At the r²SCAN level, trigonal K2Pb2Si2O7 (P-3) (remark: doubtful: it includes the strain energy of another functional's geometry) shows a formation energy of -2.36 eV per atom.
At the r²SCAN level, tetragonal CuNiAl2 (P4/mmm) shows a density of states within about 0.4 eV of the Fermi level of 0.237 states/eV per atom.